Crystal, Case, Method, Remark, Result
anatase TiO₂ supercell of 16 formula units with 1 Ti replaced by B and 1 H added interstitially, "lowest-energy config. found, stress σ = 0, s.g. P1", r²SCAN+rVV10, not checked against measurements, average distance from Ti to its bonded neighbors 1.942 Å; effective number of neighbours coordinating titanium 5.9; average distance from B to its bonded neighbors 1.377 Å; effective number of neighbours coordinating boron 3; average distance from H to its bonded neighbors 0.996 Å; effective number of neighbours coordinating hydrogen 1
α-PbO2-type TiO2 with 1 C for Ti in 16 formula units, "stress-free, space group P1", r²SCAN+rVV10, not checked against measurements; the α-PbO2-type cell's phonons weren't tested, average distance from Ti to its bonded neighbors 1.933 Å; effective number of neighbours coordinating titanium 5.4; average distance from C to its bonded neighbors 1.291 Å; effective number of neighbours coordinating carbon 3
rutile-type TiO₂ with 1 Sb on the Ti sublattice and 1 N on the O sublattice per 16-formula-unit cell, "most favourable arrangement found, vanishing stress tensor, Fmm2", r²SCAN+rVV10, not checked against measurements, average distance from Ti to its bonded neighbors 1.957 Å; shortest Ti bond length 1.887 Å; effective number of neighbours coordinating titanium 5.9; maximum deviation of titanium from its ideal crystallographic position 0.11 Å; average distance from Sb to its bonded neighbors 1.988 Å; shortest Sb bond length 1.973 Å